Relaxed structures from a DFT study of the aqueous cleavage of the Ga-P bond of Ga(OH)2(H2O)-PH2 (a cluster model of GaP) by acid hydrolysis with H3O⁺; 1 further explicit water, hydrolysis

They can include metastable forms and fragments. Learned potentials proposed many of the starting structures.

The products' complex (1 Ga, 11 H, 5 O and 1 P atoms, charge +1, singlet), relaxed in B3LYP-D4 in a continuum of water:
18
pbc="F F F"
O 0.796 -0.945 0.213
Ga -0.311 -0.299 -1.309
O 0.524 -0.498 -2.923
O -1.991 0.255 -0.844
P 0.41 0.888 2.881
O 0.552 1.587 -0.944
O -1.058 -2.229 -1.52
H 0.725 -0.395 1.042
H 1.019 0.294 -3.178
H -1.555 -2.585 -0.764
H -2.025 1.205 -0.658
H -0.577 0.517 3.826
H -0.011 2.231 2.723
H 0.649 -1.87 0.48
H 0.304 1.997 -0.097
H 1.524 1.615 -0.976
H 1.442 1.15 3.816
H -0.417 -2.916 -1.771
